Simulation summary

Within r²SCAN+rVV10, interstitial hydrogen near the interface between amorphous HfO<sub>2</sub> and monolayer MoS<sub>2</sub> (depth 0.4 Å in 1L-MoS<sub>2</sub> (from interface 2), 1 O neighbours at q = +1, 1 S neighbours at q = -1) (remark: one site in one model; one charge is only metastable; the same calculation in HSE06 missed its lab check) is found to have a trap level E<sub>t</sub>(+1/0) measured from E<sub>V</sub> of the MoS<sub>2</sub> monolayer of 3.82 eV and a trap level E<sub>t</sub>(+1/-1) measured from E<sub>V</sub> of the MoS<sub>2</sub> monolayer of 2.64 eV.